First-principles data

| Crystal | Space group | Functional | Mean imaginary dielectric constant ε₂ due to interband transitions at wavelengths of 800 to 2500 nm |
|---|---|---|---|
| orthorhombic La$_{2}$IrAgGe$_{4}$ | Amm2, orthorhombic | r²SCAN | 36 |
| tetragonal SrPd$_{9}$Ge$_{2}$ | I4$_{1}$/amd, tetragonal | r²SCAN | 40 |
| monoclinic HfTi$_{3}$N$_{2}$ | C2/m, monoclinic | r²SCAN | 33 |
| tetragonal BiU$_{3}$N$_{4}$ | P4/mmm, tetragonal | r²SCAN | 22 |
| orthorhombic ScRhSi$_{2}$ | Pnma, orthorhombic | r²SCAN | 19 |
| SrSn | Cmcm | r²SCAN | 6.4 |
| trigonal Ca$_{6}$IrPt | P$\bar{3}$1c, trigonal | r²SCAN | 31 |
| hexagonal Ca$_{2}$IrGa$_{3}$ | P6$_{3}$/mmc, hexagonal | r²SCAN | 25 |
| orthorhombic HfZr$_{2}$NiCu$_{2}$Al$_{3}$ | Amm2, orthorhombic | r²SCAN | 40 |
| monoclinic La$_{6}$GeSe$_{5}$ | C2/m, monoclinic | r²SCAN+rVV10 | 2.0 |
| tetragonal VFe$_{6}$Ge | P4/mmm, tetragonal | r²SCAN | 43 |
| tetragonal YZrCu$_{4}$Si$_{4}$ | P4/mmm, tetragonal | r²SCAN | 30 |